{"compound": "La3SmN4", "space_group": "Pm-3m", "method": "DFT (PBEsol)", "density [g/cm³]": 7.382, "mean distance to the nearest neighbour [Å]": 2.597, "lattice constant a [Å]": 5.195, "mean distance from Sm to its 6 nearest neighbours [Å]": 2.597, "mean distance from La to its 6 nearest neighbours [Å]": 2.597}
{"compound": "Cs2AgCuCl6", "space_group": "I4/mmm", "method": "r2SCAN meta-GGA", "density [g/cm³]": 3.953, "mean distance to the nearest neighbour [Å]": 2.551, "lattice constant a [Å]": 7.100, "lattice constant c [Å]": 10.83, "mean distance from Cl to its nearest neighbour [Å]": 2.291}
{"compound": "Y3SnGe3", "space_group": "Cmcm", "method": "r2SCAN meta-GGA", "density [g/cm³]": 6.187, "mean distance to the nearest neighbour [Å]": 2.812, "lattice constant a [Å]": 4.182, "lattice constant b [Å]": 10.83, "lattice constant c [Å]": 14.30, "mean distance from Ge to its 8 nearest neighbours [Å]": 2.947}
{"compound": "Hf3Zr2MnGaSb2", "space_group": "Amm2", "method": "DFT (PBEsol)", "density [g/cm³]": 9.774, "mean distance to the nearest neighbour [Å]": 2.781, "lattice constant a [Å]": 3.828, "lattice constant b [Å]": 13.00, "lattice constant c [Å]": 7.418, "mean distance from Zr to its 11 nearest neighbours [Å]": 3.132}
{"compound": "Zr₂HfSiO₈", "space_group": "I-4, tetragonal", "method": "r2SCAN meta-GGA", "density [g/cm³]": 6.712, "mean distance to the nearest neighbour [Å]": 1.878, "lattice constant a [Å]": 4.951, "lattice constant c [Å]": 10.44, "mean distance from Si to its 4 nearest neighbours [Å]": 1.663}
{"compound": "ordered Ba₀.₅Ca₀.₅As₀.₅P₀.₅", "space_group": "P3m1, trigonal", "method": "HSE06 hybrid DFT", "density [g/cm³]": 3.893, "mean distance to the nearest neighbour [Å]": 2.776, "mean distance from As to its nearest neighbour [Å]": 2.414, "mean distance from P to its nearest neighbour [Å]": 2.414}
{"compound": "ordered Hf₀.₇₅Zr₀.₂₅RhCuZn", "space_group": "I222, orthorhombic", "method": "r2SCAN meta-GGA", "density [g/cm³]": 10.83, "mean distance to the nearest neighbour [Å]": 2.724, "lattice constant a [Å]": 5.638, "lattice constant b [Å]": 7.498, "lattice constant c [Å]": 11.27, "mean distance from Hf to its 12 nearest neighbours [Å]": 2.760}
{"compound": "SnPbSi₈Ge₈C₂", "space_group": "P1, triclinic", "method": "DFT (PBEsol)", "density [g/cm³]": 4.806, "mean distance to the nearest neighbour [Å]": 2.236, "lattice constant a [Å]": 6.626, "lattice constant b [Å]": 6.637, "lattice constant c [Å]": 10.22, "mean distance from Sn to its nearest neighbour [Å]": 2.223}
{"compound": "ordered Zn₀.₅Cd₀.₅SnO₃", "space_group": "R3, rhombohedral", "method": "DFT (PBEsol)", "density [g/cm³]": 7.105, "mean distance to the nearest neighbour [Å]": 2.063, "lattice constant a [Å]": 5.415, "lattice constant c [Å]": 14.11, "mean distance from Zn to its 3 nearest neighbours [Å]": 2.051, "mean distance from Cd to its 3 nearest neighbours [Å]": 2.172}
{"compound": "YRu₄As₁₀P₂", "space_group": "P1, triclinic", "method": "r2SCAN meta-GGA", "density [g/cm³]": 7.175, "mean distance to the nearest neighbour [Å]": 2.446, "lattice constant a [Å]": 7.300, "lattice constant b [Å]": 7.315, "lattice constant c [Å]": 7.316, "mean distance from P to its 4 nearest neighbours [Å]": 2.421}
{"compound": "Nb₆AsPS₁₂", "space_group": "Pm, monoclinic", "method": "r2SCAN meta-GGA", "density [g/cm³]": 4.672, "mean distance to the nearest neighbour [Å]": 2.403, "lattice constant a [Å]": 10.32, "lattice constant b [Å]": 3.456, "lattice constant c [Å]": 11.05, "β of the conventional cell [°]": 109.1}
{"compound": "Pu2BiSb", "space_group": "P4/mmm", "method": "DFT (PBEsol)", "density [g/cm³]": 11.24, "mean distance to the nearest neighbour [Å]": 3.115, "mean distance from Bi to its 6 nearest neighbours [Å]": 3.115, "mean distance from Sb to its 6 nearest neighbours [Å]": 3.115}